At the LAK level, Ag3TlZrS4 (space group P-43m) (+1% biaxial strain in the (001) plane, other dimensions held) (remark: doubtful) shows a mean electron mass of 0.70 electron masses.

According to rVV10, C2H8ClN5O (space group P-1) ([001] axis strained by -4.5%, remaining dimensions unchanged) (remark: doubtful) has a mean electron mass of 3.87 electron masses.

According to mBJ, zincblende cadmium sulphide (space group F-43m) (+3% axial strain in the [110] direction) has a mean electron mass of 0.25 electron masses. Experiment gives unstrained CdS (phase not stated) an electron mass of 0.2 m_e (isotropic).

At the MS2 level, InAgSiSe4 (space group I-4) shows a mean electron mass of 0.20 electron masses.

According to DFT-PBEsol, cesium fluorosilicate (space group Fm-3m) has a mean electron mass of 0.50 electron masses.

According to DFT-HSE06, LaAlTiO5 (space group C2/c) (+1.5% biaxial strain in the (001) plane) (remark: doubtful) has a mean electron mass of 1.27 electron masses.

At the r2SCAN-L level, silyl bromide (space group Cmc2_1) shows a mean electron mass of 0.71 electron masses.

At the DFT-HSE06 level, Sn2Mg4S3Se3 (space group Cm) (remark: doubtful) shows a mean electron mass of 0.31 electron masses.

At the DFT-PBEsol level, BeZn3Cd6S2Te8 (space group P1) shows a mean electron mass of 0.09 electron masses.

At the rev-vdW-DF2 level, rhombohedral sulphur (+1.5% (0001) biaxial strain) shows a mean electron mass of 0.78 electron masses.

At the rev-vdW-DF2 level, Kr (space group P63/mmc) (at 4 GPa) shows a mean electron mass of 0.36 electron masses. In experiments on Kr (solid, Fm-3m) at ambient pressure, the electron mass is 0.5 m_e (from Wannier series of methyl iodide impurity, impurity absorption spectra).

According to DFT-r2SCAN, Sc3Ga2InN6 (space group Amm2) has a mean electron mass of 0.13 electron masses.

According to optB88-vdW, CH8N4O4S (space group P-1) (remark: doubtful) has a mean electron mass of 5.98 electron masses.

According to DFT-HSE06, PtMg2O4 (space group Cmmm) has a mean electron mass of 0.70 electron masses.

According to DFT-PBEsol, Ca2PtO4 (space group Cmmm) (at 12 GPa) has a mean electron mass of 1.04 electron masses.

According to DFT-PBEsol, NbTl3O4 (space group I-42m) has a mean electron mass of 0.82 electron masses.